r2SCAN+U+rVV10 gives α-VO(SO4) (space group No. 85) (at 300 K) an a-axis lattice thermal conductivity of 18 W m⁻¹ K⁻¹, a LTC along the b-axis of 18 W m⁻¹ K⁻¹ and a lattice thermal conductivity κl in the c direction of 5.5 W m⁻¹ K⁻¹.

r2SCAN+U gives NbV3O8 (space group Cm) (at 600 K) a phonon thermal conductivity (κph) of 3.4 W m⁻¹ K⁻¹, a lattice thermal conductivity κ_pure of isotopically pure material of 3.4 W m⁻¹ K⁻¹, a lattice thermal conductivity at a grain size of 100 nm of 2.8 W m⁻¹ K⁻¹, a lattice thermal diffusivity αL of 1.1 mm²/s, a ρc_v of 3.12 MJ/(m³ K) and an anharmonic phonon linewidth as a percentage of phonon frequency (weighted by heat capacity) of 4.8.

DFT (r2SCAN) predicts that CdGeP2 chalcopyrite (at 600 K) has an a-axis lattice thermal conductivity of 6.1 W m⁻¹ K⁻¹, a LTC along the b-axis of 6.1 W m⁻¹ K⁻¹ and a lattice thermal conductivity κl in the c direction of 6.2 W m⁻¹ K⁻¹.

r2SCAN+rVV10 gives the barium uranium telluride BaUTe4 (space group No. 12) (at 300 K) (remark: metallic, and in good metals electrons carry most of the heat; the lattice part leaves out scattering by electrons, so may be too high) a phonon thermal conductivity (κph) of 1.2 W m⁻¹ K⁻¹, a lattice thermal conductivity κ_pure of isotopically pure material of 1.2 W m⁻¹ K⁻¹, a lattice thermal conductivity at a grain size of 100 nm of 0.99 W m⁻¹ K⁻¹, a lattice thermal diffusivity αL of 1.0 mm²/s, a ρc_v of 1.18 MJ/(m³ K) and an anharmonic phonon linewidth as a percentage of phonon frequency (weighted by heat capacity) of 1.8.

r2SCAN+U gives LaFeTeO6 (space group No. 163) (at 300 K) a phonon thermal conductivity (κph) of 6.0 W m⁻¹ K⁻¹, a lattice thermal conductivity κ_pure of isotopically pure material of 6.0 W m⁻¹ K⁻¹, a lattice thermal conductivity at a grain size of 100 nm of 4.4 W m⁻¹ K⁻¹, a lattice thermal diffusivity αL of 2.6 mm²/s, a ρc_v of 2.31 MJ/(m³ K) and an anharmonic phonon linewidth as a percentage of phonon frequency (weighted by heat capacity) of 1.5.

DFT (r2SCAN) gives Ag2AlF5 (space group Immm) (at 300 K) a phonon thermal conductivity (κph) of 2.3 W m⁻¹ K⁻¹, a lattice thermal conductivity κ_pure of isotopically pure material of 2.3 W m⁻¹ K⁻¹, a lattice thermal conductivity at a grain size of 100 nm of 2.1 W m⁻¹ K⁻¹, a lattice thermal diffusivity αL of 0.85 mm²/s, a ρc_v of 2.70 MJ/(m³ K) and an anharmonic phonon linewidth as a percentage of phonon frequency (weighted by heat capacity) of 7.6.

DFT (r2SCAN) gives the barium scandium ruthenium oxide Ba2ScRuO6 (space group No. 225) (at 600 K) a phonon thermal conductivity (κph) of 4.6 W m⁻¹ K⁻¹, a lattice thermal conductivity κ_pure of isotopically pure material of 4.6 W m⁻¹ K⁻¹, a lattice thermal conductivity at a grain size of 100 nm of 3.3 W m⁻¹ K⁻¹, a lattice thermal diffusivity αL of 1.6 mm²/s, a ρc_v of 2.90 MJ/(m³ K) and an anharmonic phonon linewidth as a percentage of phonon frequency (weighted by heat capacity) of 3.8.

r2SCAN+rVV10 predicts that IrSbSe4 (space group No. 12) (at 600 K) has an a-axis lattice thermal conductivity of 3.1 W m⁻¹ K⁻¹, a LTC along the b-axis of 12 W m⁻¹ K⁻¹ and a lattice thermal conductivity κl in the c direction of 11 W m⁻¹ K⁻¹.

r2SCAN+rVV10 predicts that ordered Ba0.2Sr0.8S (space group No. 71) (at 300 K) has an a-axis lattice thermal conductivity of 7.3 W m⁻¹ K⁻¹, a LTC along the b-axis of 7.1 W m⁻¹ K⁻¹ and a lattice thermal conductivity κl in the c direction of 5.4 W m⁻¹ K⁻¹.

DFT (r2SCAN) predicts that Ba3Rh2HfO9 (space group P-3m1) (at 300 K) (remark: metallic, and in good metals electrons carry most of the heat; the lattice part leaves out scattering by electrons, so may be too high) has an a-axis lattice thermal conductivity of 4.3 W m⁻¹ K⁻¹, a LTC along the b-axis of 4.3 W m⁻¹ K⁻¹ and a lattice thermal conductivity κl in the c direction of 4.2 W m⁻¹ K⁻¹.

DFT (r2SCAN) predicts that BaSrHfZrO6 (space group No. 4) (at 300 K) has a phonon thermal conductivity (κph) of 2.0 W m⁻¹ K⁻¹, a lattice thermal conductivity κ_pure of isotopically pure material of 2.0 W m⁻¹ K⁻¹, a lattice thermal conductivity at a grain size of 100 nm of 1.9 W m⁻¹ K⁻¹, a lattice thermal diffusivity αL of 0.83 mm²/s, a ρc_v of 2.41 MJ/(m³ K) and an anharmonic phonon linewidth as a percentage of phonon frequency (weighted by heat capacity) of 4.9.

r2SCAN+U gives the copper cobalt oxide CuCoO3 (space group No. 148) (at 300 K) a phonon thermal conductivity (κph) of 37 W m⁻¹ K⁻¹, a lattice thermal conductivity κ_pure of isotopically pure material of 37 W m⁻¹ K⁻¹, a lattice thermal conductivity at a grain size of 100 nm of 17 W m⁻¹ K⁻¹, a lattice thermal diffusivity αL of 11 mm²/s, a ρc_v of 3.29 MJ/(m³ K) and an anharmonic phonon linewidth as a percentage of phonon frequency (weighted by heat capacity) of 0.57.

r2SCAN+U predicts that SrCrP2O7 (space group No. 14) (at 600 K) has an a-axis lattice thermal conductivity of 1.3 W m⁻¹ K⁻¹, a LTC along the b-axis of 1.7 W m⁻¹ K⁻¹ and a lattice thermal conductivity κl in the c direction of 1.6 W m⁻¹ K⁻¹.

DFT (r2SCAN) predicts that the tin tungsten oxide SnWO4 (space group No. 14) (at 300 K) has an a-axis lattice thermal conductivity of 1.3 W m⁻¹ K⁻¹, a LTC along the b-axis of 2.0 W m⁻¹ K⁻¹ and a lattice thermal conductivity κl in the c direction of 1.4 W m⁻¹ K⁻¹.

DFT (r2SCAN) predicts that the zinc aluminum sulfide ZnAl2S4 (space group No. 82) (at 600 K) has a phonon thermal conductivity (κph) of 6.4 W m⁻¹ K⁻¹, a lattice thermal conductivity κ_pure of isotopically pure material of 6.5 W m⁻¹ K⁻¹, a lattice thermal conductivity at a grain size of 100 nm of 3.5 W m⁻¹ K⁻¹, a lattice thermal diffusivity αL of 3.4 mm²/s, a ρc_v of 1.90 MJ/(m³ K) and an anharmonic phonon linewidth as a percentage of phonon frequency (weighted by heat capacity) of 1.9.

r2SCAN+rVV10 predicts that ordered SrSe0.75S0.25 (space group No. 166) (at 600 K) has an a-axis lattice thermal conductivity of 4.2 W m⁻¹ K⁻¹, a LTC along the b-axis of 4.2 W m⁻¹ K⁻¹ and a lattice thermal conductivity κl in the c direction of 3.8 W m⁻¹ K⁻¹.